DFT results

| compound | symmetry | method | remark | mixing enthalpy with respect to Cmc21 BaSnZnSb2 and Cmc21 SrSnZnSb2 [meV atom⁻¹] |
|---|---|---|---|---|
| BaSrSn2Zn2Sb4 | Cm | OFR2 | doubtful: it includes the strain energy of another functional's geometry | 2.975 |